Simulation summary

* Al<sub>4</sub>InRh<sub>5</sub> in P4/mmm: MACE-MPA-0 (machine-learned potential) second-order elastic constant C<sub>44</sub> 96.58 GPa, Poisson's ratio from the Hill-averaged bulk and shear moduli 0.289, polycrystalline longitudinal elastic wave velocity v<sub>l</sub> 5.905 km s⁻¹, shear sound speed (polycrystalline) 3.216 km s⁻¹, Debye temperature Θ<sub>D</sub> from the average sound velocity 440.5 K
* Nb<sub>2</sub>TaTi in F-43m: BEEF-vdW second-order elastic constant C<sub>44</sub> 35.82 GPa, Poisson's ratio from the Hill-averaged bulk and shear moduli 0.395, polycrystalline longitudinal elastic wave velocity v<sub>l</sub> 4.660 km s⁻¹, shear sound speed (polycrystalline) 1.938 km s⁻¹, Debye temperature Θ<sub>D</sub> from the average sound velocity 249.5 K
* AsGaMo in P4/nmm: PET-OMat-S (machine-learned potential) second-order elastic constant C<sub>44</sub> 75.62 GPa, Poisson's ratio from the Hill-averaged bulk and shear moduli 0.266, polycrystalline longitudinal elastic wave velocity v<sub>l</sub> 5.490 km s⁻¹, shear sound speed (polycrystalline) 3.102 km s⁻¹, Debye temperature Θ<sub>D</sub> from the average sound velocity 406.8 K
* CoGaGe in F-43m: r2SCAN second-order elastic constant C<sub>44</sub> 47.73 GPa, Poisson's ratio from the Hill-averaged bulk and shear moduli 0.360, polycrystalline longitudinal elastic wave velocity v<sub>l</sub> 5.092 km s⁻¹, shear sound speed (polycrystalline) 2.382 km s⁻¹, Debye temperature Θ<sub>D</sub> from the average sound velocity 327.4 K
* F<sub>8</sub>Li<sub>5</sub>Y in I-4m2: PBEsol second-order elastic constant C<sub>44</sub> 36.51 GPa, Poisson's ratio from the Hill-averaged bulk and shear moduli 0.305, polycrystalline longitudinal elastic wave velocity v<sub>l</sub> 6.083 km s⁻¹, shear sound speed (polycrystalline) 3.221 km s⁻¹, Debye temperature Θ<sub>D</sub> from the average sound velocity 498.1 K
* Ag<sub>2</sub>Cu<sub>3</sub>Pt in P-6m2: MACE-MPA-0 (machine-learned potential) second-order elastic constant C<sub>44</sub> 34.39 GPa, Poisson's ratio from the Hill-averaged bulk and shear moduli 0.344, polycrystalline longitudinal elastic wave velocity v<sub>l</sub> 4.012 km s⁻¹, shear sound speed (polycrystalline) 1.955 km s⁻¹, Debye temperature Θ<sub>D</sub> from the average sound velocity 266.4 K
* La<sub>2</sub>P<sub>2</sub>PtRh in P-6m2: SevenNet-l3i5 (machine-learned potential) second-order elastic constant C<sub>44</sub> 31.51 GPa, Poisson's ratio from the Hill-averaged bulk and shear moduli 0.379, polycrystalline longitudinal elastic wave velocity v<sub>l</sub> 4.276 km s⁻¹, shear sound speed (polycrystalline) 1.891 km s⁻¹, Debye temperature Θ<sub>D</sub> from the average sound velocity 229.9 K
* HfRu2Ge in P4/mmm: PET-OMAD-S (machine-learned potential) second-order elastic constant C<sub>44</sub> 104.5 GPa, Poisson's ratio from the Hill-averaged bulk and shear moduli 0.283, polycrystalline longitudinal elastic wave velocity v<sub>l</sub> 5.357 km s⁻¹, shear sound speed (polycrystalline) 2.945 km s⁻¹, Debye temperature Θ<sub>D</sub> from the average sound velocity 398.0 K
* Ba<sub>3</sub>O<sub>2</sub>P<sub>2</sub>Te<sub>6</sub> in P-3m1: PBEsol second-order elastic constant C<sub>44</sub> 7.20 GPa, Poisson's ratio from the Hill-averaged bulk and shear moduli 0.403
* Bi<sub>2</sub>Ti<sub>3</sub> in R-3m: PET-OMat-S (machine-learned potential) second-order elastic constant C<sub>44</sub> 44.97 GPa, Poisson's ratio from the Hill-averaged bulk and shear moduli 0.306, polycrystalline longitudinal elastic wave velocity v<sub>l</sub> 3.769 km s⁻¹, shear sound speed (polycrystalline) 1.993 km s⁻¹, Debye temperature Θ<sub>D</sub> from the average sound velocity 237.5 K
* CdSiTeO6 in P312: SevenNet-l3i5 (machine-learned potential) second-order elastic constant C<sub>44</sub> 33.57 GPa, Poisson's ratio from the Hill-averaged bulk and shear moduli 0.305, polycrystalline longitudinal elastic wave velocity v<sub>l</sub> 5.817 km s⁻¹, shear sound speed (polycrystalline) 3.084 km s⁻¹, Debye temperature Θ<sub>D</sub> from the average sound velocity 449.4 K
* Mg3Y4Al in P4/mmm: MACE-MPA-0 (machine-learned potential) second-order elastic constant C<sub>44</sub> 45.64 GPa, Poisson's ratio from the Hill-averaged bulk and shear moduli 0.245, polycrystalline longitudinal elastic wave velocity v<sub>l</sub> 4.828 km s⁻¹, shear sound speed (polycrystalline) 2.805 km s⁻¹, Debye temperature Θ<sub>D</sub> from the average sound velocity 310.8 K
* Cl<sub>6</sub>MgRbSb in P312: PET-OMAD-S+D3(BJ) (machine-learned potential) second-order elastic constant C<sub>44</sub> 9.81 GPa, Poisson's ratio from the Hill-averaged bulk and shear moduli 0.354, polycrystalline longitudinal elastic wave velocity v<sub>l</sub> 3.042 km s⁻¹, shear sound speed (polycrystalline) 1.445 km s⁻¹, Debye temperature Θ<sub>D</sub> from the average sound velocity 157.3 K
* MgPt<sub>2</sub>ScSr in I-4m2: PET-OMat-S (machine-learned potential) second-order elastic constant C<sub>44</sub> 25.52 GPa, Poisson's ratio from the Hill-averaged bulk and shear moduli 0.334, polycrystalline longitudinal elastic wave velocity v<sub>l</sub> 3.735 km s⁻¹, shear sound speed (polycrystalline) 1.863 km s⁻¹, Debye temperature Θ<sub>D</sub> from the average sound velocity 219.4 K
* Ca2DyO3 in P-3m1: MACE-MPA-0 (machine-learned potential) second-order elastic constant C<sub>44</sub> 66.26 GPa, Poisson's ratio from the Hill-averaged bulk and shear moduli 0.232, polycrystalline longitudinal elastic wave velocity v<sub>l</sub> 5.993 km s⁻¹, shear sound speed (polycrystalline) 3.542 km s⁻¹, Debye temperature Θ<sub>D</sub> from the average sound velocity 479.1 K
* AsNi<sub>6</sub>Si in P4/mmm: HSE06 second-order elastic constant C<sub>44</sub> 99.54 GPa, Poisson's ratio from the Hill-averaged bulk and shear moduli 0.316, polycrystalline longitudinal elastic wave velocity v<sub>l</sub> 6.241 km s⁻¹, shear sound speed (polycrystalline) 3.235 km s⁻¹, Debye temperature Θ<sub>D</sub> from the average sound velocity 489.0 K
* LiAgGa2Se4 in I-42m: PET-OMAD-S+D3(BJ) (machine-learned potential) second-order elastic constant C<sub>44</sub> 16.62 GPa, Poisson's ratio from the Hill-averaged bulk and shear moduli 0.356, polycrystalline longitudinal elastic wave velocity v<sub>l</sub> 3.740 km s⁻¹, shear sound speed (polycrystalline) 1.770 km s⁻¹, Debye temperature Θ<sub>D</sub> from the average sound velocity 209.8 K
* La<sub>2</sub>MgZn in Fm-3m: HSE06 second-order elastic constant C<sub>44</sub> 35.04 GPa, Poisson's ratio from the Hill-averaged bulk and shear moduli 0.261, polycrystalline longitudinal elastic wave velocity v<sub>l</sub> 3.632 km s⁻¹, shear sound speed (polycrystalline) 2.066 km s⁻¹, Debye temperature Θ<sub>D</sub> from the average sound velocity 222.5 K
* Mg<sub>5</sub>Zr<sub>3</sub> in I4/mmm: PET-OMAD-S (machine-learned potential) second-order elastic constant C<sub>44</sub> 50.39 GPa, Poisson's ratio from the Hill-averaged bulk and shear moduli 0.297, polycrystalline longitudinal elastic wave velocity v<sub>l</sub> 5.059 km s⁻¹, shear sound speed (polycrystalline) 2.720 km s⁻¹, Debye temperature Θ<sub>D</sub> from the average sound velocity 325.3 K
* CIrRh<sub>2</sub>Y in P4/mmm: PBEsol second-order elastic constant C<sub>44</sub> 88.98 GPa, Poisson's ratio from the Hill-averaged bulk and shear moduli 0.334, polycrystalline longitudinal elastic wave velocity v<sub>l</sub> 5.443 km s⁻¹, shear sound speed (polycrystalline) 2.717 km s⁻¹, Debye temperature Θ<sub>D</sub> from the average sound velocity 375.1 K
* As<sub>2</sub>CuSe<sub>2</sub>Tl<sub>3</sub> in P-4m2: PET-OMat-S (machine-learned potential) second-order elastic constant C<sub>44</sub> 26.22 GPa, Poisson's ratio from the Hill-averaged bulk and shear moduli 0.310, polycrystalline longitudinal elastic wave velocity v<sub>l</sub> 3.124 km s⁻¹, shear sound speed (polycrystalline) 1.640 km s⁻¹, Debye temperature Θ<sub>D</sub> from the average sound velocity 177.1 K
* AlY<sub>2</sub>Zn in P4/mmm: PET-OMAD-S (machine-learned potential) second-order elastic constant C<sub>44</sub> 54.66 GPa, Poisson's ratio from the Hill-averaged bulk and shear moduli 0.259, polycrystalline longitudinal elastic wave velocity v<sub>l</sub> 4.587 km s⁻¹, shear sound speed (polycrystalline) 2.617 km s⁻¹, Debye temperature Θ<sub>D</sub> from the average sound velocity 307.8 K
* TaWMoC3 in R3: PET-OMAD-S (machine-learned potential) second-order elastic constant C<sub>44</sub> 197.8 GPa, Poisson's ratio from the Hill-averaged bulk and shear moduli 0.237, polycrystalline longitudinal elastic wave velocity v<sub>l</sub> 6.772 km s⁻¹, shear sound speed (polycrystalline) 3.975 km s⁻¹, Debye temperature Θ<sub>D</sub> from the average sound velocity 597.8 K
* vanadium hemicarbide in P-31m: PET-OMAD-S (machine-learned potential) second-order elastic constant C<sub>44</sub> 127.9 GPa, Poisson's ratio from the Hill-averaged bulk and shear moduli 0.289, polycrystalline longitudinal elastic wave velocity v<sub>l</sub> 8.037 km s⁻¹, shear sound speed (polycrystalline) 4.375 km s⁻¹, Debye temperature Θ<sub>D</sub> from the average sound velocity 661.0 K [experiment: VC0.5 (alloy, orthorhombic, Pbcn): Debye temperature 490 K (calorimetric)]